## Al1 Cu1 Mg2 Se4 (space group I-42m, no. 121)
LDA results
average electron effective mass: 0.15 m₀

## Cs1 Na1 Pd1 Se2 (space group Imm2, no. 44)
LDA results
average electron effective mass: 0.59 m₀

## F6 Hf1 Sr1 (space group R-3, no. 148)
GAM results
average electron effective mass: 0.66 m₀

## CuPO3 (space group P42/mnm)
HLE16 results
average electron effective mass: 0.66 m₀

## monoclinic benzene (C₆H₆) (space group P2₁/c, no. 14), +3% (001) biaxial strain
r2SCAN+D3(BJ) results
average electron effective mass: 1.41 m₀

## Ca1 H3 Li1 (space group Pm-3m, no. 221)
LDA (VWN) results
average electron effective mass: 0.46 m₀

## BaHfAsPO8 (space group Cm), +2.4% biaxial strain in the (100) plane, other dimensions held
r2SCAN results
average electron effective mass: 0.71 m₀

## Ge1 Hg1 Li2 S2 Se2 (space group Fmm2, no. 42), +1% (001) biaxial strain
HSE06 results
average electron effective mass: 0.20 m₀

## Ga2 Se2 Te1 (space group I4₁md, no. 109), +0.75% (001) biaxial strain
PBEsol results
average electron effective mass: 0.36 m₀

## CH₃N₃O₂Se (space group P-1, no. 2), +1.6% (010) biaxial strain
HISS results
remark: doubtful
average electron effective mass: 3.90 m₀

## chalcopyrite AgAlTe₂, +3% biaxial strain in (100), no Poisson relaxation
r2SCAN results
average electron effective mass: 0.13 m₀

## Mg2 O4 Si1 (space group C2/m, no. 12)
TPSS results
average electron effective mass: 0.35 m₀

## Ba1 Bi1 Cs1 Hg1 (space group F-43m, no. 216)
TPSS results
average electron effective mass: 0.17 m₀

## Sn5Ge3O8 (space group P4mm), +1.5% biaxial strain in the (001) plane, other dimensions held
LDA results
average electron effective mass: 0.26 m₀

## Li1 S1 (space group P6₃/mmc, no. 194), +4.5% (0001) biaxial strain
HSE06 results
average electron effective mass: 0.76 m₀

## Ac2 Br2 Si1 (space group P-3m1, no. 164)
TASK results
average electron effective mass: 0.43 m₀

## Cs3 Ga1 O6 Tl2 (space group C2/m, no. 12), -0.75% (010) biaxial strain
PBEsol results
average electron effective mass: 0.28 m₀

## K2 Pd1 Se2 (space group Cmc2₁, no. 36)
PBEsol results
average electron effective mass: 0.60 m₀

## Ag2CdZn3Ga2S8 (space group P1)
r2SCAN results
average electron effective mass: 0.18 m₀

## C₇H₆ClNO₂ (space group P-1, no. 2)
rVV10 results
remark: doubtful
average electron effective mass: 4.05 m₀

## Cs2NaCoC6N6 (space group Fm-3m), +2.4% biaxial strain in the (001) plane
r2SCAN results
remark: doubtful
average electron effective mass: 6.89 m₀

## C1 S2 (space group Pbcn, no. 60)
MGGAC results
remark: doubtful
average electron effective mass: 1.72 m₀

## Mo1 N3 Y1 (space group Ama2, no. 40)
BEEF-vdW results
average electron effective mass: 0.73 m₀

## Li5 Na1 S6 (space group R32, no. 155)
r2SCAN results
average electron effective mass: 0.32 m₀